Calculated properties

Within r²SCAN, LaYSbO4I (I4/mmm, No. 139) is found to have a volume of 18.5 Å³/atom.

Within r²SCAN, a (100)-oriented surface of Pb2FeTaO6 (lead ferrotantalate) (I4/m, No. 87) (11.2 Å film) (remark: not the ground state; doubtful: the cells may differ in a second way, such as a distortion that only some of them made, so their differences needn't come from the stated change) is found to have a theoretical band gap of 1.10 eV.

a (110)-oriented Ta5W4Al surface (P4/mmm, No. 123) (9.2 Å film) was studied in GAM (remark: doubtful), where its density of states within about 0.2 eV of the Fermi level equals 0.775 states/eV per atom.

Within HSE, a (100)-oriented BaNiGa3 surface (I4mm, No. 107) (8.8 Å film) (remark: doubtful) is found to have a density of states within about 0.2 eV of the Fermi level of 0.466 states/eV per atom.